First-principles data

Formula  Space group  System  Functional  Remark  Result
4H-SiC  P63mc  Mg on Si's site next to Si on C's site, 4H polytype, charge +1, spin 1/2, on the hexagonal site of Si and the quasi-cubic site of C, about Cs symmetry, nucleus: Mg with 6 C at 1.97 to 2.59 Å and 5 Si at 2.32 to 2.54 Å, part of the defect, 2.46 Å from the atom with the most spin  PBEsol on HSE06 geometries  this charge is never the stable one  quadrupole coupling eQVzz/h of ²⁵Mg -9.91 MHz; net spin on the atom (in its Voronoi cell) 0.005 electrons
rock-salt MgO  -  N-vacancy pair (N_O–V_Mg), charge 0, spin 1/2, about Cs symmetry, nucleus: Mg with 5 O at 2.01 to 2.09 Å, 2.82 Å from the atom with the most spin  r2SCAN on HSE06 geometries  this charge is never the stable one  quadrupole coupling eQVzz/h of ²⁵Mg 9.52 MHz; net spin on the atom (in its Voronoi cell) 0.007 electrons
zinc-blende GaP  F-43m  Mg-vacancy pair (Mg_Ga–V_P), charge +1, spin 1/2, about C3v symmetry, nucleus: Mg with 3 P at 2.46 Å, part of the defect, 3.95 Å from the atom with the most spin  r2SCAN on HSE06 geometries  this charge is never the stable one  quadrupole coupling eQVzz/h of ²⁵Mg 17.9 MHz; net spin on the atom (in its Voronoi cell) 0.131 electrons
alpha-Al2O3  R-3c  Ga on Al's site next to Mg on Al's site, charge +1, spin 1, about C1 symmetry, nucleus: Mg with 6 O at 1.94 to 2.34 Å, part of the defect, 2.34 Å from the atom with the most spin  HSE06  -  quadrupole coupling eQVzz/h of ²⁵Mg 11.4 MHz; field-gradient asymmetry η 0.23; net spin on the atom (in its Voronoi cell) 0.004 electrons; net s spin on the atom (in its PAW sphere) -0.001 electrons; net d spin on the atom (in its PAW sphere) 0.001 electrons